We ran r²SCAN+rVV10 with PBEsol's Born charges and ε∞ on Ti-site co-substituted SrTiO3 perovskite (1 Sc + 1 Nb, 8-f.u. cell) (lowest-energy configuration found, zero stress, space group P1, pseudocubic axes a ≤ b ≤ c, single-domain response at 0 K and constant strain) (remark: this method missed its lab check; a very soft mode makes the permittivity uncertain along one axis; functionals disagree over twofold along one direction; functionals give different space groups; the cell is polar, so this may be a frozen ferroelectric's response; omits the quantum motion that keeps real SrTiO3 non-polar) and found that its average static dielectric constant is 187, its a-axis static dielectric constant is 79.2, its zero-frequency dielectric constant for E ∥ b is 249 and its static permittivity ε_c is 232. We ran r²SCAN+rVV10 on tetragonal (P42/nmc) ZrO2 co-doped with Gd on 12.5% and Ge on 6.25% of the cation sites, with compensating vacancies on 3.12% of the O sites (relaxed lattice parameters and positions (zero stress), one Zr26Gd4Ge2O62 SQS, no configurational averaging) (remark: this method missed its lab check; the tetragonal cell is distorted, and is tetragonal only on average) and found that its ⟨ε^S⟩, static relative permittivity is 30.9, its lowest principal static κ at fixed strain is 26.3, its intermediate principal static dielectric constant at constant strain is 30.6 and its highest principal static relative permittivity at constant strain is 35.7.